Within r2SCAN, a Na substitutional on Ba (Na_Ba) in triclinic Ba2LaRuO6 (space group #2) (sublattice concentration 1/6) (remark: not the ground state) is found to have a total magnetization of the cell of 8 μ_B and a highest spin moment of any atom of 1.708 μ_B.